First-principles data

- InGaBP3 (Imm2): DFT (r2SCAN) formation energy from the elements -0.16 eV/atom